{"compound": "TiMo3Co8", "space_group": "P3m1, #156", "method": "PET-OMat-S (machine-learned potential)", "single-crystal elastic constant C44 [GPa]": 81.19, "Poisson's ratio ν_H in the Hill approximation": 0.277, "longitudinal sound velocity v_l (polycrystalline) [km s⁻¹]": 5.882, "transverse acoustic velocity v_T in polycrystalline form [km s⁻¹]": 3.264, "θ_D^el [K]": 472.0}